compound; space group; case; functional; remark; result
initial complex of Al(C2H5)2Cl with Zn(C2H5)2 on the gas-phase ligand-exchange pathway to Al(C2H5)3 + Zn(C2H5)Cl; -; multiplicity: singlet; ωB97X-D3(BJ); -; "Zn-Cl distance (bond that the reaction forms) 4.21 Å; Zn-Cl Mayer bond order (bond that the reaction forms) 0.00"
hydroxylated monoclinic ZrO2(001) (bridging OH density 7.5 nm⁻²); -; loss peak (mostly the O-H stretch of OH bonded to two Zr) in the infrared difference spectrum (after less before, reacting groups only, field normal to the surface, 20 cm-1 line width) of the step O-H* + SiMe3(NMe2) → O-SiMe3* + HNMe2, simulation cell of 1.1 nm²; r2SCAN+rVV10; "not checked against measurements; the product may have lower forms"; infrared intensity lost (per cell, as that of one line of the same height) 11 km/mol
amorphous InZnO_x (In/Zn = 5/1); -; "O atom (bonded to 4 In; to 3 In without the defect; 2.83 Å from the defect) at interstitial H (charge -1; as a hydroxyl; nearest metals Zn at 2.5 Å, In at 2.6 Å, In at 2.6 Å, In at 2.7 Å and In at 3.1 Å)"; HSE06 on r2SCAN geometries; "such values missed their lab check; a learned potential made the glass; it may ionize in a larger cell; metals trap two of the electrons, and in HSE06 such forms are almost never as stable as charge +1; includes a lasting rearrangement of the glass"; quadrupole coupling C_Q of ¹⁷O 2.26 MHz
decomposition of surface-bound CCHCHCC to surface-bound CHCC and CHC on silicon-terminated Mo5Si3(110); -; -; harmonic transition-state theory on RPBE//rev-vdW-DF2; -; "log10 of the forward rate constant in s⁻¹ (200 °C) -6.4; log10 of the forward rate constant in s⁻¹ (300 °C) -3.0; log10 of the forward rate constant in s⁻¹ (400 °C) -0.6; log10 of the backward rate constant in s⁻¹ (300 °C, per site at unit coverages) 1.8"
α-quartz silicon dioxide; -; Vac(O)–S(O) complex, ground-state structure at each charge state q; DD-r2SCAN; not checked against measurements; "lowest principal value of the elastic dipole (positive if it expands the crystal) (charge 0) -7.5 eV; middle principal value of the elastic dipole (positive if it expands the crystal) (charge 0) 3.2 eV; highest principal value of the elastic dipole (positive if it expands the crystal) (charge 0) 12.0 eV"
Ge(111), with one H on each top Ge atom, after adsorbing 1.6 HCl per nm²; -; 1.25 nm² cell; r2SCAN+rVV10; "a rebuilt layer, which a real surface needn't reach; this method missed its lab check on level shifts"; "highest occupied level of the slab's upper half (relative to vacuum) -5.28 eV; lowest unoccupied level of the slab's upper half (relative to vacuum) -4.45 eV"
fluorinated monoclinic ZrO2(-111), with 18.0 F per nm²; -; "reaction Zr* + F* + H(Me2amd)(g) → Zr(Me2amd)* + HF(g) (Me2amd = N,N'-dimethylacetamidinate) at a top Zr atom (originally bonded to 6 F; already out on the surface, 6.4 Å from its lattice site), in a rebuilt form of the surface, 1.33 nm² cell"; rev-vdW-DF2//r2SCAN+rVV10; "not checked against measurements; includes a rearrangement of the surface; the surface has many rebuilt forms, and lower ones may exist; the surface is metastable, as it has a lower form"; reaction energy of the ligand's uptake -0.04 eV
1L MoS2 with a top-layer S vacancy concentration of 1/16; -; etch step CH3Cl(g) → CH3 (near the surface, with no covalent bond to it) + Cl (on 3 Mo) (CH3Cl breaking its C-Cl bond), in-plane cell area of 1.40 nm²; rev-vdW-DF2//r2SCAN+rVV10; not checked against measurements; "activation barrier (from the adsorbed state) 0.65 eV; transition-state energy (relative to the separated reactants) 0.37 eV; reverse barrier -0.12 eV; overall barrier (largest rise from any state to a later one) 0.77 eV"
the aqueous cleavage of the Si-O bond of SiF3-OSiF3 (a cluster model of SiO2) by H3PO4; -; 3 further explicit waters, etchant at 1 mol/L, associative path; PBE0-D3(BJ)/SMD//B3LYP-D4; this method missed its lab check; "Gibbs energy of the reactant complex relative to the separated reactants (25 °C) 19.2 kJ/mol; Gibbs energy of the first transition state relative to the separated reactants (Si-O forms and H transfer, 25 °C) 20.3 kJ/mol; Gibbs energy of the first intermediate relative to the separated reactants (adduct, 25 °C) -1.1 kJ/mol; Gibbs energy of the second transition state relative to the separated reactants (Si-O forms, 25 °C) 21.9 kJ/mol; Gibbs energy of the second intermediate relative to the separated reactants (adduct, 25 °C) 0.4 kJ/mol; Gibbs energy of the third transition state relative to the separated reactants (Si-O breaks and 2 H transfers, 25 °C) 35.1 kJ/mol"
reaction Cu(Me-amd)* → Cu* + Me-amd* on Al/Cu-terminated θ-CuAl2(101); -; Me-amd: N,N'-dimethylacetamidinate; r2SCAN+rVV10//rev-vdW-DF2; this method puts whole depositions too far uphill; reaction energy (each species adsorbed separately) 0.29 eV
NiSi2; Fm-3m; Ag migration by the vacancy mechanism, starting from Ag on Ni's site and a vacancy of Ni, whose lowest pair has Ag moved to Si's site; optB86b-vdW on r2SCAN geometries; "not checked against measurements; the host rearranges differently round the pair and the lone vacancy"; solute-vacancy binding energy (positive if they attract) 0.84 eV
Ta4N5; I4/m; interstitial Au diffusion; r2SCAN meta-GGA; "not checked against measurements; a lower, disordered structure isn't counted"; "migration barrier (along [001]) 4.09 eV; upper bound on the migration barrier (in all three dimensions) 4.43 eV; solution energy at the highest saddle (against bulk Au) 10.24 eV"
amorphous indium gallium zinc oxide with an atomic ratio of In:Ga:Zn = 2:1:2; -; "O atom (bonded to 2 In, 1 Ga and 1 Zn; 2.62 Å from the defect) at interstitial H (charge -1; as H on metal; nearest metals Zn at 1.7 Å, Zn at 1.8 Å, In at 3.0 Å, Ga at 3.0 Å and In at 3.2 Å)"; r2SCAN meta-GGA; "such values missed their lab check; a learned potential made the glass; usually not the lowest form at this charge"; "quadrupole coupling C_Q of ¹⁷O 3.68 MHz; field-gradient asymmetry η 0.18"
antiferrodistortive STO; -; Co(Ti), charge -1, spin 2, about C1 symmetry, nucleus: O with 1 Co at 1.85 Å, 1 Ti at 2.05 Å and 3 Sr at 2.64 to 2.78 Å, 1.85 Å from the atom with the most spin; HSE06 hybrid DFT; "the ground state is unsure; some of the distortion may be the host's own"; "principal ¹⁷O hyperfine value (smallest in size) -17.1 MHz; principal ¹⁷O hyperfine value (middle in size) -17.4 MHz; principal ¹⁷O hyperfine value (largest in size) -22.9 MHz; core-polarization part of the isotropic ¹⁷O hyperfine coupling 9.34 MHz"
aqueous [Sb(C4H4O6)(OH)4]⁻; -; "octahedral, singlet, ligand bound by 1 alcohol O and 1 carboxyl O, protonated at alcohol O and carboxyl O; ligand, in any protonation state: L-tartrate"; ωB97M-V/SMD//B3LYP-D4 with no outer waters; -; "Wiberg bond order from Sb to the ligand's alcohol O 0.54; Wiberg bond order from Sb to the ligand's carboxyl O 0.40; lowest Wiberg bond order from Sb to hydroxide 0.55; highest Wiberg bond order from Sb to hydroxide 0.62"
In_Zn-doped Zn2SnO4 (P4122) at 3.12% Zn-site occupancy, 7.7×10²⁰ cm⁻³; -; ordered neutral dopant array, site with 6 oxygen neighbours, undoped r2SCAN cell, site symmetry 2; r2SCAN meta-GGA; "not checked against measurements; another form is close in energy, and other methods may prefer it"; "lattice strain along c if the cell were freed 0.324 %; lattice strain perpendicular to c if the cell were freed 0.295 %; linear lattice strain per dopant density 3.95 Å³; calculated change in the band gap from the dopants' lattice strain alone -0.038 eV"